| crystal | symmetry | method | result |
|---|---|---|---|
| ordered Sr0.75Ca0.25Se | #65 | GW (G0W0@r2SCAN) | theoretical direct band gap 3.99 eV; Z factor at the valence band edge 0.79; quasi-particle pole strength at the conduction band bottom 0.82; theoretical SOC-corrected band gap 3.83 eV; theoretical spin-orbit-corrected direct band-gap energy 3.86 eV |
| C12H5N5O2S6 | #2 | r2SCAN+rVV10 | theoretical direct band gap 0.47 eV |
| SrHAsO4 | #13 | HSE | theoretical direct band gap 5.64 eV; theoretical SOC-corrected band gap 5.64 eV |
| SnAgTeO6 | #15 | r²SCAN | theoretical direct band gap 0.70 eV; theoretical SOC-corrected band gap 0.60 eV |
| IrBrF2 | #12 | HSE | theoretical direct band gap 2.78 eV; theoretical SOC-corrected band gap 2.70 eV; theoretical spin-orbit-corrected direct band-gap energy 2.76 eV |
| MgCoTeO6 | P312 | HSE | theoretical direct band gap 2.59 eV; theoretical SOC-corrected band gap 2.58 eV |
| Sc2HgS4 | #227 | r²SCAN | theoretical direct band gap 0.54 eV; theoretical SOC-corrected band gap 0.52 eV |
| HfCe2Ca3N6 | #12 | HSE | theoretical direct band gap 2.24 eV; theoretical SOC-corrected band gap 2.21 eV; theoretical spin-orbit-corrected direct band-gap energy 2.21 eV |